Calculated properties

Crystal; Symmetry; System; Functional; Result
Cu2SnS3; Cc; +1% uniaxial strain along [001], other dimensions held; r²SCAN; "strain energy Es 0.735 meV atom⁻¹; uniaxial stress σ (positive in tension) 1.177 GPa"
YWN3; Pm; +2.4% biaxial strain in the (001) plane; GGA-PBEsol; "strain energy Es 12.50 meV atom⁻¹; half-trace of the in-plane stress tensor (compression negative) 5.442 GPa"
beta-Sn; I41/amd; +2% biaxial strain in the (110) plane; PET-OMAD-S (machine-learned potential); "strain energy Es 5.671 meV atom⁻¹; half-trace of the in-plane stress tensor (compression negative) 1.671 GPa"
scandium dioxide; C2/m; +3% uniaxial strain along [100]; optB88-vdW; "strain energy Es 6.826 meV atom⁻¹; uniaxial stress σ (positive in tension) 7.144 GPa"
CaPdF6; Fm-3m; +2% biaxial strain in the (111) plane; vdW-DF-cx; "strain energy Es 1.481 meV atom⁻¹; half-trace of the in-plane stress tensor (compression negative) 0.644 GPa"
K3ZnF6; P-1; +3% biaxial strain in the (001) plane; HSE03; "strain energy Es 1.608 meV atom⁻¹; half-trace of the in-plane stress tensor (compression negative) 0.385 GPa"
β-cristobalite SiO2; I-42d; +2% uniaxial strain along [110]; GGA-PBEsol; "strain energy Es 0.561 meV atom⁻¹; uniaxial stress σ (positive in tension) 0.936 GPa"
Ag2HgSnS4; I-42m; +1% uniaxial strain along [001]; r2SCAN+SOC; "strain energy Es 0.211 meV atom⁻¹; uniaxial stress σ (positive in tension) 0.277 GPa"
Cd4SSeTe2; R3m; +1% biaxial strain in the (0001) plane, other dimensions held; LDA; "strain energy Es 2.165 meV atom⁻¹; half-trace of the in-plane stress tensor (compression negative) 1.148 GPa"
K2NiF4-type dicalcium silicate; I4/mmm; +0.8% uniaxial strain along [110]; GGA-PBEsol; "strain energy Es 0.597 meV atom⁻¹; uniaxial stress σ (positive in tension) 2.255 GPa"
w-boron nitride; P63mc; +1.5% shear strain between [11-20] and [1-100]; GGA-PBEsol; "strain energy Es 1.669 meV atom⁻¹; tangential stress 6.067 GPa"
Zn4SeS2Te; I-4; +1% biaxial strain in the (100) plane; r²SCAN; "strain energy Es 1.155 meV atom⁻¹; half-trace of the in-plane stress tensor (compression negative) 0.816 GPa"
monoclinic Cu2SiS3; Cc; +3.6% shear strain between [010] and [100]; PBEsol+D3(BJ); "strain energy Es 2.581 meV atom⁻¹; tangential stress 1.361 GPa"
Mg3Zn2Te5; I-4m2; +2.25% uniaxial strain along [001]; PET-OMAD-S (machine-learned potential); "strain energy Es 1.389 meV atom⁻¹; uniaxial stress σ (positive in tension) 0.660 GPa"
CdZn3O4; P-4m2; -1% uniaxial strain along [001]; r²SCAN; "strain energy Es 0.187 meV atom⁻¹; uniaxial stress σ (positive in tension) -0.459 GPa"
In3AlP3As; Amm2; +2.4% biaxial strain in the (010) plane, other dimensions held; r2SCAN+D3(BJ)-ATM; "strain energy Es 14.58 meV atom⁻¹; half-trace of the in-plane stress tensor (compression negative) 3.743 GPa"